First-principles data

rev-vdW-DF2//r²SCAN+rVV10 run on ScF3(100) at its sixfold site, reaction Sc(acac)3* → Sc vacancy + Sc(acac)3(g) at a top Sc atom (originally bonded to 6 F), 1.62 nm² cell (remark: not checked against measurements; a state may be metastable; crowded by its periodic images; includes a rearrangement of the surface; the vacancy's form may be peculiar to r2SCAN+rVV10) finished: desorption energy of the etch product = 2.53 eV
r²SCAN+rVV10 run on Rh(111) with an adatom, reaction RhCl2(PMe3)2* → RhCl2(PMe3)2(g) at the added Rh atom (originally bonded to 3 Rh), in-plane supercell area: 1.55 nm2 (remark: not checked against measurements; a state may be metastable; its electronic state is in doubt; r2SCAN+rVV10's magnetism here may be an artefact) finished: desorption energy of the etch product = 4.18 eV
ωB97M-V//r²SCAN+rVV10 run on HfF4(100) plus one HfF4 unit, reaction Hf(acac)4* → Hf(acac)4(g) at the added Hf atom (originally bonded to 6 F), in-plane supercell area: 1.52 nm2 (remark: not checked against measurements; a state may be metastable; crowded by its periodic images) finished: desorption energy of the etch product = 3.32 eV
HSE06-D3(BJ)//r²SCAN+rVV10 run on LaF3(0001), reaction La(CH3COO)2* + F* → La vacancy + LaF(CH3COO)2(g) at a top La atom (originally bonded to 9 F), in-plane supercell area: 1.33 nm2 (remark: not checked against measurements) finished: desorption energy of the etch product = 5.87 eV